First-principles data

Q: What does r²SCAN give for SrCuGa (space group P63/mmc)?
A: The average volume per atom is 23.8 A^3/atom.

Task: estimate the GGA-PBEsol result for Li1 Pb1 Rh1 Ti1 (space group F-43m) (constrained to the LiZrRhPb lattice).
Answer: shear modulus (VRH average) 32.66 GPa, isotropic Young's modulus in the Voigt–Reuss–Hill (VRH) scheme 87.20 GPa, single-crystal elastic constant C11 120.5 GPa, single-crystal elastic constant C12 71.82 GPa and single-crystal elastic constant C44 39.79 GPa

Task: estimate the HSE result for Be1 Cu1 Hg1 Se3 (space group Imm2).
Answer: DOS within ~0.2 eV of E_F 0.206 states/eV per atom

Task: estimate the LC-ωPBE result for Ba1 Gd1 I1 O6 (space group P312).
Answer: largest local magnetic moment (spin contribution) 6.804 Bohr magnetons

Task: estimate the GGA-PBEsol result for Fe1 Te5 (space group Cmmm) (remark: doubtful).
Answer: magnetocrystalline anisotropy energy (MAE, easy axis positive) 0.308 meV atom⁻¹ and magnetocrystalline anisotropy energy density (positive for an easy axis) 1.796 MJ/m³

Q: What does r²SCAN50 give for C2ClNO (space group P-1)?
A: The calculated direct gap E_g,dir is 8.131 eV.

Q: What does MEAM (force field) give for Co2 Fe1 Mn3 (space group P4/mmm)?
A: The lowest q = 0 optical phonon frequency ν_opt (minus sign if imaginary) is 129.7 cm^-1.

Task: estimate the PET-OMAD-S (machine-learned potential) result for Co8 P8 Se3 Te5 (space group P1) (biaxially strained by -2% in the (001) plane).
Answer: strain-induced change in total energy 13.42 meV atom⁻¹ and mean in-plane stress σ_∥ (positive = tensile) -7.096 GPa